Simulation summary

polar orthorhombic (Pca21) ZrO2 with N on 3.12% of the anion sites and compensating vacancies on 1.56% of the O sites ((111) film at 0% biaxial strain, Zr32O61N2 cell, uniform polarization reversal with the polar and spacer layers swapping roles) was studied in PBEsol (remark: the same calculation in r2SCAN+rVV10 missed its lab check; real films switch at far lower fields), where its intrinsic switching field from the maximum slope of the energy path, forward equals 8.8 MV/cm and its backward intrinsic coercive field (maximum-slope estimate from the switching path) equals 5.3 MV/cm. Within r²SCAN, an O atom (bonded to 2 In, 1 Ga and 1 Zn; 3.97 Å from the defect) at an O vacancy holding one H (charge +1; as H on metal; the missing O was bonded to 2 In and 1 Ga; nearest metals In at 1.9 Å, In at 2.1 Å, Ga at 2.7 Å, Ga at 3.1 Å and Ga at 3.4 Å) in amorphous InGaZnO_x (In/Ga/Zn molar ratio 3/2/1) (remark: not checked against measurements; a learned potential made the glass; without the cell's charged background, about 0.2 eV higher per unit of positive charge; with the core hole its sign may differ) is found to have a ΔE<sub>B</sub>(O 1s, initial state) with respect to the pristine-film O average of 0.32 eV and an O 1s binding energy shift in the initial-state approximation, relative to the same atom without the defect of -0.01 eV.